Simulation summary

Mn$_{5}$Sn(PO$_{4}$)$_{6}$ [P1] was studied in r²SCAN+U, where its CBM effective mass equals 5.00 mₑ.